DFT results

compound; case; theory; remark; shortest Mg-O bond distance [Å]; longest Mg–O bond length [Å]; Mg–O bond length to the adsorbate [Å]
bare MgO(100); "surface Mg atom (bonded to 5 O, and to O of the adsorbate; 0.1 Å above the adsorbate-free surface's top heavy atom) beside intact adsorbed acetic acid, coverage 0.71 per nm²"; r²SCAN+rVV10; at best metastable, as a reacted form is lower; 2.11; 2.20; 2.17